Compound; Space group; Theory; P-type doping limit above the valence-band top [eV]; N-type doping limit below the conduction-band bottom [eV]; Higher doping limit [eV]
SrCaTeSe; R3m; the study of doping limits (r2SCAN+rVV10, against HSE06's band edges); -0.53; -1.25; -0.53